First-principles data

- Al2Te3 [Cc, #9], (010) slab, 6.3-Å-thick slab: LDA calculated smallest direct gap 1.148 eV [measured: bulk Al2Te3 (wurtzite, P63mc): optical gap = 2.2 eV (300 K)]
- CGe5Si6 [P1, #1], neutral missing germanium atom (site 3 of 3), 36-atom supercell, referenced to the pure elements: PET-MAD-S 1.6 (machine-learned potential) formation energy 2.4 eV
- h-InO3Y: r2SCAN+rVV10 formation energy -2.9 eV per atom
- GaAlB2P4 [Cm]: PET-OMat-S (machine-learned potential) shear modulus (Hill average) 76.01 GPa, Young's modulus (Hill average) 185.0 GPa, Poisson's ratio (Hill average) 0.217, Vickers hardness (empirical estimate) 11.48 GPa, longitudinal speed of sound in a polycrystal 8.146 km/s, transverse speed of sound in a polycrystal 4.898 km/s
- La2ZrO5 [Cmcm], neutral O vacancy (next to 3 La and 1 Zr), 32-atom cell: HSE06 calculated widest gap near the Fermi level 3.686 eV, calculated gap between filled and empty levels 1.475 eV
- HfVO4 [P21/c]: HSE06 calculated band gap 2.6 eV
- CdMgSSe [Cm, #8], (010) slab, 10.4-Å-thick slab: HSE06 calculated smallest direct gap 3.110 eV
- MgAlGaS2Se2 [P1]: DD-RSH-CAM calculated band gap 4.1 eV
- Rh7Ru [Fm-3m, #225], neutral missing ruthenium atom, supercell size: 32 atoms: PBEsol density of states within about 0.4 eV of the Fermi level 1.223 states/eV per atom
- GaHf2Mn3 [P63/mmc, #194], gallium-site aluminum, substitution level 1/6: PET-MAD-S 1.6 (machine-learned potential) substitution energy 0.0 eV
- stannite CdCu2Se4Sn, tin-site aluminum, substitution level 1/4: PET-OMAD-S (machine-learned potential) substitution energy -1.1 eV
- AgCrSrTe3 [P21/m, #11]: PBEsol largest spin moment on one atom 3.099 μB
- NiAs-type BaO [P63/mmc], Ca substituting for Ba, 1 in 18: HSE06 substitution energy -0.1 eV
- Ge3Hf3Ta2 [P63/mcm, #193], neutral neon interstitial defect, 32-atom supercell, referenced to the pure elements: r2SCAN formation energy 4.1 eV
- MgLa2Sn8 [Cmmm], Ge substituting for Sn (site 2 of 3), 1 in 24: HSE12s density of states within about 0.4 eV of the Fermi level 0.443 states/eV per atom
- CuKS [P63/mmc, #194], neutral copper interstitial, supercell size: 24 atoms: vdW-DF2 (remark: doubtful: the moment doesn't fit the electron count, so bands are partly filled on this k-mesh) net spin moment of the cell 0.875 μB, largest spin moment on one atom 0.150 μB
- cubic Laves phase Cr2Nb, niobium-site copper, substitution level 1/8: r2SCAN density of states within about 0.4 eV of the Fermi level 0.816 states/eV per atom
- HfN6Sc5 [C2/m, #12], (010) slab, 9.5-Å-thick slab: HSE06 calculated band gap 0.0 eV
- rhombohedral BiFeO3, bismuth-site yttrium, substitution level 1/8: HSE06 substitution energy -6.3 eV
- FNa3Te [Pm-3m, #221], tellurium-site iodine, substitution level 1/8: MS-PBEl (remark: doubtful: it includes the strain energy of another functional's geometry) substitution energy 1.6 eV
- AuCaLaPd [F-43m, #216], (110) slab, 10.2-Å-thick slab: HSEsol+SOC work function 2.7 eV
- Nb2O8TaV [Imm2, #44]: PBEsol (remark: not the ground state; doubtful) shear modulus (Hill average) 87.44 GPa, Young's modulus (Hill average) 231.6 GPa, Poisson's ratio (Hill average) 0.324, longitudinal speed of sound in a polycrystal 7.091 km/s, transverse speed of sound in a polycrystal 3.615 km/s, elastic Debye temperature 537.7 K
- Ti8N4O [P-4m2], neutral Ti vacancy (next to 1 N and 2 O), 26-atom cell, from the pure elements: PET-OMat-S (machine-learned potential) formation energy 2.4 eV
- PtSeTe [C2/m, #12], neutral antisite tellurium on the selenium sublattice (site 2 of 2), supercell size: 36 atoms: r2SCAN+D3(BJ) density of states within about 0.4 eV of the Fermi level 0.317 states/eV per atom